1. ZnRu4Nb3 (P4/mmm): r2SCAN reflectance (450 nm) 58 %, reflectance (550 nm) 61 %, reflectance (633 nm) 57 %, reflectance (650 nm) 57 %